Computed values

- CaNi(CO3)2 (No. 148): r2SCAN+U cell volume per atom 10.5 Å^3/atom
- Li4MnH6 (No. 229): HSE06 theoretical energy band gap 2.67 eV
- TiVH4 (No. 141): r²SCAN mass per unit volume 4.19 g/cm³, ΔE vs. competing phases 13 meV atom⁻¹, cohesion energy 3.52 eV/atom, DOS at the Fermi level 0.42 per eV per atom
- FeAlBr6 (No. 146): r2SCAN+rVV10 theoretical energy band gap 1.20 eV
- double perovskite Sr2LuTaO6: GGA-PBE cell volume per atom 14.1 Å^3/atom
- HfCoH6 (No. 15): r²SCAN theoretical energy band gap 0.00 eV
- SrLaMgTaO6 (C2/m): r²SCAN formation energy per atom -3.40 eV/atom
- TiMn4Ga2Sn (No. 139): r2SCAN+rVV10 cell volume per atom 15.3 Å^3/atom
- SnIBr (No. 62): r2SCAN+rVV10 formation energy per atom -0.65 eV/atom
- TlAuS3 (No. 15): HSE06 theoretical minimum direct band gap 2.42 eV
- Y2BrCl2 (No. 12): HSE06 theoretical minimum direct band gap 1.28 eV
- Gd2AlGe6 (No. 12): r²SCAN mass per unit volume 7.01 g/cm³, ΔE vs. competing phases 33 meV atom⁻¹, cohesion energy 4.31 eV/atom, DOS at the Fermi level 0.26 per eV per atom